Computed values

r²SCAN on r²SCAN+rVV10 geometries run on (2×2)-O/Ru(0001) (0.25 ML, hcp hollow), surface Ru atom (bonded to 9 Ru, and to Hf of the adsorbate; 1.2 Å below the adsorbate-free surface's top heavy atom) beside the adsorbed product of the step HfCl4 → HfCl3* + Cl*, coverage 0.99 per nm² (remark: the product may have lower forms) finished: Bader charge on Ru in the ground state = -0.27 e, Bader charge of Ru with the core hole (hole charge included) = -0.54 e